crystal  space group  system  theory  remark  average electron effective mass [m_0]
Ca2LaInSe4  P2/m, No. 10  -  MS1  doubtful: the gap is so narrow that the bands may be inverted  0.55
CdZn5Se4S2  P31m, No. 157  -  DFT (PBEsol)  -  0.11
Ba2GeO2S2  P21/m  -  DFT (PBEsol)  -  0.57
RaFAt  P4/nmm  -  HISS  -  0.22
NaSnF2Cl  P21/m  -  DFT (r2SCAN)  -  0.80
NaCuP6O16  C2/m, No. 12  -  DFT (PBEsol)  -  0.69
AlGa5Si6P6  Cm  -  DFT (PBEsol)  doubtful  0.33
KIBr2  R-3m, No. 166  -  DFT (PBEsol)  -  0.69
Te2As2Se  R-3m, No. 166  -  HSE03  -  0.10
BaAs  P-62m, No. 189  -  DFT (r2SCAN)  -  0.28
Cs2HgClBr3  Immm  -  DFT (PBEsol)  -  0.53
Ba2MgSeO6  Fm-3m  -  SOGGA  -  0.30
Cs2Al2P2S  C2/m, No. 12  -  DFT (r2SCAN)  -  0.41
ordered Cs0.5K0.5MgSb0.25As0.75  I4mm, No. 107  -  mBJ  -  0.28
Rb2MnHgCl6  Fm-3m, No. 225  -  HISS  not the ground state  0.30
NbSeSI2  P-1  sheet, 2 layers  rVV10  -  1.02
KAlSeS  C2, No. 5  -  PBEsol+D3(BJ)  -  0.28
MgMoO4  P4/nbm  -  hybrid DFT (HSE06)  -  1.21
Ca3PClIBr  Pmmm, No. 47  -  WC  -  0.36
ordered SrTe0.5Se2.5  Cmm2, No. 35  -  r²SCAN+rVV10  -  0.65
AuI  C2/m, No. 12  2D form, 1 ML  rVV10  doubtful  1.26
ordered RbMg0.5Cd0.5F3  Fm-3m, No. 225  -  DFT (PBEsol)  -  0.51
N2S3Cl2  P21, No. 4  2D form, 3 layers thick  HSE03  -  1.04
B4AsP3  P-43m  -  GFN1-xTB (tight binding)  -  0.44
MgSnSi2O6  R3  sheet, 1 layer  rev-vdW-DF2  -  1.03
Pb4CdS5  I4/m, No. 87  -  DFT (LDA)  -  0.20
Cs2TeCl4Br2  I4/mmm, No. 139  -  DFT (r2SCAN)  -  0.59
FrK2NbO4  I-42m  -  HISS  -  0.52
LiZnCl3  Cmc21, No. 36  -  r²SCAN+D3(BJ)  -  0.48
Sr3As2P  P-62m, No. 189  -  BEEF-vdW  doubtful: the gap is so narrow that the bands may be inverted  0.21
NaAg3ZrS4  P-43m, No. 215  -  GAM  -  0.38
Tl2ZrSe3  P21/m, No. 11  -  r²SCAN+rVV10  -  0.79